Computed values

compound  symmetry  case  functional  remark  vertical emission energy if radiative (hole capture at charge -3) [eV]
ordered Hf₀.₅Zr₀.₅O₂  Pc  pair made of Sc on the Hf site and a missing O atom, O position, neighbour shell 2 Hf + 1 Zr averaging 2.11 Å, spin moment 1 μB at q = -2, 0 μB at q = -3, metastable at q = -2  HISS  the pair isn't bound at some charges; the host also self-traps holes; such values missed their lab check  4.94